First-principles data

[DFT (r2SCAN)] tungsten substituting for gallium together with added hydrogen near the amorphous Al2O3/amorphous InGaZnO4 interface, 2.6 Å from interface 2 on the amorphous InGaZnO4 side (remark: one site in one model; its depth differs with its charge; this method missed its lab check): d(O-H), q = +4 = 0.983 Å, harmonic O-H bond-stretching frequency, q = +4 = 3294 cm-1, anharmonically corrected O-H stretching frequency, q = +4 = 2988 cm-1, harmonic O-D bond-stretching wavenumber, charge state q = +4 = 2398 cm-1, anharmonic stretch wavenumber of the O-D bond, charge +4 = 2237 cm-1
[DFT (r2SCAN)] O-deficient site (V_O) with 2 H added, close to the a-HfO2/a-SiO2 interface, 0.8 Å from interface 1 on the amorphous SiO2 side (remark: one site in one model; this method missed its lab check): d(O-H), q = +2 = 0.986 Å, harmonic O-H bond-stretching frequency, q = +2 = 3341 cm-1, anharmonically corrected O-H stretching frequency, q = +2 = 3050 cm-1, harmonic O-D bond-stretching wavenumber, charge state q = +2 = 2432 cm-1, anharmonic stretch wavenumber of the O-D bond, charge +2 = 2280 cm-1
[DFT (r2SCAN)] oxygen vacancy with incorporated hydrogen near the interface between amorphous ZrO2 and the amorphous Al2O3 beneath it, 1.9 Å from interface 1 on the amorphous Al2O3 side (remark: one site in one model; the passivant doesn't stay bonded at the defect; this method missed its lab check): d(O-H), q = +3 = 1.009 Å, harmonic O-H bond-stretching frequency, q = +3 = 2897 cm-1, anharmonically corrected O-H stretching frequency, q = +3 = 2492 cm-1, harmonic O-D bond-stretching wavenumber, charge state q = +3 = 2109 cm-1, anharmonic stretch wavenumber of the O-D bond, charge +3 = 1899 cm-1
[DFT (r2SCAN)] nitrogen substituting for oxygen together with added hydrogen near the amorphous Al2O3/amorphous InGa3Zn2O8 interface, 6.3 Å from interface 1 on the amorphous InGa3Zn2O8 side (remark: one site in one model; the passivant doesn't stay bonded at the defect; this method missed its lab check): d(O-H), q = +6 = 0.983 Å, harmonic O-H bond-stretching frequency, q = +6 = 3368 cm-1, anharmonically corrected O-H stretching frequency, q = +6 = 3068 cm-1, harmonic O-D bond-stretching wavenumber, charge state q = +6 = 2452 cm-1, anharmonic stretch wavenumber of the O-D bond, charge +6 = 2295 cm-1